Computed values

BaAg2Zn2 (I4/mmm), (100) surface, 4.7 Å film
functional: PET-MAD-S 1.6 (machine-learned potential)
surface energy per unit area: 0.67 J m⁻²

AlIn5As6 (R3, rhombohedral), neutral Cu at an interstitial site, 24-atom host supercell
functional: DFT-r2SCAN
maximum displacement of a host atom from its unrelaxed position: 0.196 Å